DFT results

cubic perovskite barium zirconate, Sc dopant on a Zr site (ScZr), 1 of 8 replaced | DFT (PBEsol) | unit-cell edge length a: 4.181 Å | mean dopant–neighbour distance over the 6 closest atoms: 2.104 Å | ΔV$_{atom}$/V$_{atom}$: -0.097 %